Simulation summary

When monoclinic Cu1 F5 Rh1 (C2/c) is calculated with r2SCAN+rVV10, the bulk modulus B$_{0}$ is 36 GPa.
When orthorhombic Mg3 N4 W1 (Pmn2$_{1}$) is calculated with GW (G₀W₀@r2SCAN), the calculated band gap is 5.24 eV.
When monoclinic Ba1 In2 Sn8 (C2/m) is calculated with DFT-r2SCAN, the first-neighbor distance r(Sn–Sn) is 2.93 Å, the first-neighbor distance r(In–In) is 3.02 Å and the minimum Ba–Sn interatomic distance is 3.83 Å.
We ran DFT-r2SCAN on tetragonal Ga1 Mn4 Ta3 (P4/mmm) and found that its mean atoms-in-molecules (AIM) charge on Ta is 0.63 e, its mean atoms-in-molecules (AIM) charge on Mn is -0.36 e and its mean atoms-in-molecules (AIM) charge on Ga is -0.45 e.
We ran r2SCAN+U on triclinic Ca3 Ir2 Mn2 O12 (P1) and found that its μ_0M_s is 0.11 T and its electron spin polarisation at ε$_{F}$ is 100 %.
We ran r2SCAN+rVV10 on monoclinic ordered In$_{0.5}$Ga$_{0.5}$S (C2/c) and found that its electron density-of-states effective mass is 0.36 m0, its conduction band effective density of states N$_{c}$ at 300 K is 5.3e+18 cm^-3, its energy distance from the lowest conduction band to the next is 2.17 eV, its m$_{h}$ is 0.56 m0, its density-of-states mass m$_{d}$* for holes is 0.95 m0 and its effective density of states at the valence band edge at 300 K is 2.3e+19 cm^-3.
We ran DFT-r2SCAN on TiCoPt2 (P4/mmm) and found that its maximum spin moment within an atomic sphere is 1.75 μB.
When monoclinic Au2 Bi2 In2 Rh1 (C2/m) is calculated with DFT-r2SCAN, the occupation n_5p per In atom is 1.8, the mean energy of the filled indium 5p states measured from the Fermi level is -3.37 eV, the occupation n_6s per Bi atom is 1.8, the mean energy of the filled bismuth 6s states measured from the Fermi level is -10.94 eV, the occupation n_6p per Bi atom is 3.2 and the mean energy of the filled bismuth 6p states measured from the Fermi level is -2.92 eV.
We ran DFT-r2SCAN on tetragonal Ge3 Ni4 Sn1 Sr2 (P$\bar{4}$m2) and found that its occupation n_3d per Ni atom is 8.9, its mean energy of the filled nickel 3d states measured from the Fermi level is -1.83 eV, its occupation n_5s per Sn atom is 1.5, its mean energy of the filled tin 5s states measured from the Fermi level is -7.69 eV, its occupation n_5p per Sn atom is 3.0 and its mean energy of the filled tin 5p states measured from the Fermi level is -3.20 eV.
We ran DFT-r2SCAN on orthorhombic Mg8 Pt2 Si1 (Immm) and found that its width of the photon-energy range with hyperbolic dispersion is 0.00 eV and its mean imaginary part of the interband dielectric function from 800 to 2500 nm is 34.
We ran DFT-r2SCAN on Cs4KReO6 (C2/m) and found that its occupation n_5p per Cs atom is 5.9, its occupied Cs 5p band centre relative to the VBM is -7.77 eV, its occupation n_3p per K atom is 6.0, its occupied K 3p band centre relative to the VBM is -13.28 eV, its occupation n_5d per Re atom is 3.8 and its occupied Re 5d band centre relative to the VBM is -4.11 eV.
When cubic Ge1 Mn1 Ni1 Ru1 (F$\bar{4}$3m) is calculated with DFT-r2SCAN, the shear elastic modulus is 78.7 GPa, the Young's modulus (Y) is 209 GPa, the lateral contraction ratio ν is 0.33, the ρ is 9.25 g/cm3, the bulk modulus B is 204 GPa and the universal elastic anisotropy index is 0.74.
When TaRhPt4 (C2/m) is calculated with DFT-r2SCAN, the density of states at the Fermi level with spin-orbit coupling is 0.75 per eV per atom and the cohesive energy E$_{c}$ including the spin-orbit interaction is 6.07 eV atom⁻¹.
We ran DFT-HSE06 on trigonal Cs1 Fe2 I8 Na1 (P$\bar{3}$) and found that its calculated band gap is 2.34 eV.
When Ba8Sb5Cl (I-4) is calculated with r2SCAN+rVV10, the splitting of the top two valence bands is 0.00 eV.
We ran DFT-r2SCAN on orthorhombic Ca1 Ga3 Rh2 (Cmcm) (remark: metallic, and in good metals electrons carry most of the heat) and found that its Pugh's ductility index (B/G) is 2.44, its longitudinal speed of sound is 4.62 km s⁻¹, its shear wave velocity is 2.38 km s⁻¹, its Debye velocity is 2.66 km s⁻¹, its Debye characteristic temperature is 303 K and its minimum phonon thermal conductivity is 0.76 W/(m K).